First-principles data

According to r2SCAN meta-GGA, a (0001) slab of AlSi₃C₃N (space group P3m1) (remark: may be polar) has a surface energy of 3.77 J/m2.

At the r2SCAN meta-GGA level, Nb5VS8 (space group Pmna) shows a calculated band gap of 0.00 eV.

According to HSEsol, Fr₂KInCl₆ (space group Fm3̄m) has a volume of 32.6 Å³/atom.

According to r2SCAN meta-GGA, CsMgBe₃F₉ (space group P6̄c2) has a calculated band gap of 8.14 eV.

According to r2SCAN meta-GGA, CrRu₃ (space group P6₃/mmc) (nonmagnetic calculation) has a formation energy of 0.09 eV/atom.

According to r2SCAN meta-GGA, In₄C₃PH₁₁F₁₂ (space group Cm) has a shear modulus of 23 GPa and a Young's modulus of 59 GPa.

At the r²SCAN with spin-orbit coupling level, NdNiSb (space group F4̄3m) (temperature: 300, doping: 20) shows a conductivity mass with 10²⁰ electrons per cm³ at 300 K of 0.70 mₑ, a peak power factor with electrons at 300 K for 10 fs of 24.2 μW/(cm K²), a peak power factor with electrons at 300 K for 10 fs along the best axis of 24.2 μW/(cm K²), a conductivity mass with 10²⁰ holes per cm³ at 300 K of 0.48 mₑ, a peak power factor with holes at 300 K for 10 fs of 9.7 μW/(cm K²) and a peak power factor with holes at 300 K for 10 fs along the best axis of 9.7 μW/(cm K²).

At the r²SCAN+rVV10 level, InCr2BS6 (space group P42/nnm) shows a net magnetic moment of 0.00 μB/atom.

Experimentally, B (amorphous) has a formation enthalpy of 0.9 kcal/mol (298.15 K, relative to beta crystalline boron). At the r2SCAN meta-GGA level, α-rhombohedral B shows a formation energy of 0.00 eV/atom.

At the r2SCAN meta-GGA level, Sr₃Ni₈B₈ (space group P1̄) shows a formation energy of -0.35 eV/atom.

According to r²SCAN+rVV10, B₅AsN₄ (space group P1) (nonmagnetic calculation) has a density of 3.04 g/cm³, a cohesive energy of 6.44 eV/atom and a states at Fermi level of 0.015 per eV per atom.

According to r2SCAN meta-GGA, KMnMoO₄F (space group C2/c) has a bulk modulus of 49 GPa.

According to r2SCAN meta-GGA, La₂AuGe₂ (space group I4₁/amd) has a volume of 25.6 Å³/atom.

At the r²SCAN+DMFT at 600 K with a fixed double counting level, Ca₃LaNi₂Co₂N₄ (space group P4̄) (double counting: fixed, bands: r2scan, kelvin: 600) shows a magnetic ions' share of the states at the poorer edge of the gap by DMFT, taken as 0 if there is no gap or a wide band sets it of 0.00 %.

At the r²SCAN+rVV10 level, ZrRu₂O₇ (space group Pnna) shows a net magnetic moment of 0.00 μB/atom.

According to r2SCAN meta-GGA, ZnGa2GeN4 (space group Cmc21) has a volume of 11.3 Å³/atom.

At the r2SCAN meta-GGA level, a (211) slab of CoBe₂Si (space group Fm3̄m) (nonmagnetic calculation) shows a work function of 4.81 eV.

According to r2SCAN meta-GGA, LaSc₂Ge₃ (space group P1̄) has a formation energy of -0.90 eV/atom.

According to r²SCAN+rVV10, NiGaTe (space group R3̄m) has a density of 7.39 g/cm³, a cohesive energy of 3.81 eV/atom and a states at Fermi level of 0.364 per eV per atom.

At the PBEsol+DMFT at 600 K with a fixed double counting level, ScNb3Fe8 (space group R3m) shows a magnetic ions' share of the states at the poorer edge of the gap by DMFT, taken as 0 if there is no gap or a wide band sets it of 0.00 %.

At the r2SCAN meta-GGA level, Ca₂NiAg (space group P2/m) shows a calculated band gap of 0.00 eV.

At the optB86b-vdW level, BiAlO₃ (space group Cm) shows a net magnetic moment of 0.00 μB/atom.

At the r2SCAN meta-GGA level, BeWO₄ (space group F4̄3m) shows a formation energy of -2.49 eV/atom.

At the r²SCAN+rVV10 level, NbVS₄ (space group Pmmn) shows a shear modulus of 30 GPa and a Young's modulus of 74 GPa.

According to r2SCAN meta-GGA, WNiCu₂ (space group Pmmn) has a density of 12.55 g/cm³, an energy above competing phases of 284 meV/atom, a cohesive energy of 4.84 eV/atom and a states at Fermi level of 0.40 per eV per atom.

According to HSE06 hybrid DFT, LiSn₂N₃ (space group Cmc2₁) has a volume of 14.0 Å³/atom.

According to r²SCAN+rVV10, Co5SiP2 (space group P4/nmm) has a volume of 10.9 Å³/atom.

According to r²SCAN+rVV10, Sn₄GeS₁₀ (space group R3̄m) has a bulk modulus of 22 GPa.

According to r²SCAN+rVV10, RuSi2O7 (space group P21/c) has a density of 3.23 g/cm³, an energy above competing phases of 61 meV/atom and a cohesive energy of 5.78 eV/atom.

At the r2SCAN meta-GGA level, Zr₃Fe₂CoO (space group Fd3̄m) shows a shear modulus of 93 GPa and a Young's modulus of 234 GPa.

At the r²SCAN+U level, Fr₄MnCl₆ (space group R3̄c) shows a density of 4.62 g/cm³ and an energy above competing phases of 11 meV/atom.

At the r²SCAN+rVV10 level, GeSbBr₈ (space group P1̄) shows a volume of 32.6 Å³/atom.